{"compound": "substitutional tin (Sn_Ga) near the interface in an amorphous SiO2-on-InGaZnO4 stack, both layers amorphous", "system": "z = 0.2 Å into amorphous InGaZnO4, with z = 0 at interface 1", "method": "TASK", "remark": "one site in one model; shallow levels aren't counted", "stable charge across the gap of amorphous InGaZnO4 [e]": 1}